First-principles data

orthorhombic NaLuHf2O6 (Pmc2_1) / r2SCAN+rVV10 / magnetic moment 0.00 μB per atom
cubic LiHfOs2H6 (Fm-3m) / r2SCAN meta-GGA / magnetic moment 0.00 μB per atom
tetragonal ThIr2B2 (I4/mmm) / r2SCAN meta-GGA / magnetic moment 0.00 μB per atom
monoclinic RbAuSe3 (C2/c) / r2SCAN meta-GGA / magnetic moment 0.00 μB per atom
Ni2F5 (C2/c) / r2SCAN+U / magnetic moment 0.71 μB per atom
rhombohedral ScCrO3 (R-3) / r2SCAN+U / magnetic moment 0.00 μB per atom
fluorite-type ScH2 (Fm-3m) / GGA-PBE / magnetic moment 0.00 μB per atom
tetragonal SrHF (P4/nmm) / r2SCAN meta-GGA / magnetic moment 0.00 μB per atom
trigonal K3NaBe2F8 (P-3m1) / r2SCAN meta-GGA / magnetic moment 0.00 μB per atom
monoclinic (C2H6O)(Cl2) (P2/c) / r2SCAN+D4 / magnetic moment 0.00 μB per atom
hexagonal Ho5Tl3 (P6_3/mcm) / r2SCAN meta-GGA (remark: 4f moments left out) / magnetic moment 0.00 μB per atom
H2TeO4 (P21) / r2SCAN+rVV10 / magnetic moment 0.00 μB per atom